the gas-phase dissociation GaMe2(iPr-amd) → GaMe(iPr-amd) + CH3 (iPr-amd: N,N'-diisopropylacetamidinato) was studied in r2SCAN-D4//ωB97X-D3(BJ) (remark: not checked against measurements), where its bond cleavage energy at 0 K equals 3.06 eV.